First-principles data

According to r2SCAN + Landauer transport, P-decorated Σ11 (332)[1-10] STGB of FCC Cu (Cu-site substitution, solute areal density 0.83 nm⁻²) (remark: this method missed its lab check on pure metals' clean boundaries; may not be converged) has a specific resistance added to the clean boundary's of 0.062 fΩ m², a specific resistance of 0.245 fΩ m², a mean electron reflection probability of 21.6 % and a Landauer conductance per area of 0.8796 ×10¹⁵ S/m².
According to PBEsol + Landauer transport, Mg at the Σ3 (112)[1-10] symmetric tilt grain boundary in fcc Ir (substituting for Ir, 5.52 solute atoms per nm²) (remark: the same calculation in r2SCAN missed its lab check on pure metals' clean boundaries; may not be converged) has a specific resistance added to the clean boundary's of 0.488 fΩ m², a specific resistance of 1.05 fΩ m², a mean electron reflection probability of 67.9 % and a Landauer conductance per area of 0.6464 ×10¹⁵ S/m².
According to LAK + Landauer transport, the CsCl-type RuAl Σ3 (111)[1-10] symmetric tilt boundary with Mg replacing Al (areal solute density 3.24 atoms/nm²) (remark: the same calculation in r2SCAN missed its lab check on pure metals' clean boundaries; may not be converged) has a specific resistance added to the clean boundary's of -0.22 fΩ m², a specific resistance of 1.31 fΩ m², a mean electron reflection probability of 64.4 % and a Landauer conductance per area of 0.4933 ×10¹⁵ S/m².
According to LAK + Landauer transport, titanium at a Σ3 (112)[1-10] symmetrical tilt grain boundary in face-centered cubic rhodium (Rh-site substitution, solute areal density 5.65 nm⁻²) (remark: the same calculation in r2SCAN missed its lab check on pure metals' clean boundaries; may not be converged) has a specific resistance added to the clean boundary's of 0.216 fΩ m², a specific resistance of 0.564 fΩ m², a mean electron reflection probability of 56.8 % and a Landauer conductance per area of 1.008 ×10¹⁵ S/m².
According to PBEsol + Landauer transport, Ag solute at a symmetric Σ11 (332)/[1-10] tilt boundary in BCC Mo (Mo-site substitution, solute areal density 1.07 nm⁻²) (remark: the same calculation in r2SCAN missed its lab check on pure metals' clean boundaries; may not be converged) has a specific resistance added to the clean boundary's of -0.057 fΩ m², a specific resistance of 0.829 fΩ m², a mean electron reflection probability of 50.8 % and a Landauer conductance per area of 0.6134 ×10¹⁵ S/m².
At the LAK + Landauer transport level, a symmetric Σ7 (321)[-111] tilt grain boundary in NiAl (CsCl structure) decorated with Ru on Al sites (areal solute density 3.26 atoms/nm²) (remark: the same calculation in r2SCAN missed its lab check on pure metals' clean boundaries; may not be converged) shows a specific resistance added to the clean boundary's of 0.354 fΩ m², a specific resistance of 1.14 fΩ m², a mean electron reflection probability of 54.4 % and a Landauer conductance per area of 0.4756 ×10¹⁵ S/m².
At the LDA + Landauer transport level, Mn in the core of a Σ7 (0001) twist GB in hexagonal close-packed Ru (Ru-site substitution, solute areal density 0.75 nm⁻²) (remark: the same calculation in r2SCAN missed its lab check on pure metals' clean boundaries; what a magnetic solute adds depends strongly on the functional; may not be converged) shows a specific resistance added to the clean boundary's of 0.012 fΩ m², a specific resistance of 0.634 fΩ m², a mean electron reflection probability of 51.6 % and a Landauer conductance per area of 0.8141 ×10¹⁵ S/m².
According to r2SCAN + Landauer transport, the Si-doped Σ5 (310)[001] symmetric tilt grain boundary in bcc W (interstitial solute, 1.26×10¹⁴ atoms/cm²) (remark: this method missed its lab check on pure metals' clean boundaries; may not be converged) has a specific resistance added to the clean boundary's of 0 fΩ m², a specific resistance of 1.14 fΩ m², a mean electron reflection probability of 49.7 % and a Landauer conductance per area of 0.4376 ×10¹⁵ S/m².
According to PBEsol + Landauer transport, Ni at the Σ5 (310)[001] symmetric tilt grain boundary in fcc Al (interstitial, 0.99 solute atoms per nm²) (remark: the same calculation in r2SCAN missed its lab check on pure metals' clean boundaries; may not be converged) has a specific resistance added to the clean boundary's of 0.023 fΩ m², a specific resistance of 0.341 fΩ m², a mean electron reflection probability of 34.1 % and a Landauer conductance per area of 0.9993 ×10¹⁵ S/m².
According to PBEsol + Landauer transport, W on the Ni site at the (101) twin boundary in MnP-type NiSi (areal solute density 1.98 atoms/nm²) (remark: the same calculation in r2SCAN missed its lab check on pure metals' clean boundaries; a lower structure may exist; may not be converged) has a specific resistance added to the clean boundary's of 1.22 fΩ m², a specific resistance of 2.83 fΩ m², a mean electron reflection probability of 64.2 % and a Landauer conductance per area of 0.2268 ×10¹⁵ S/m².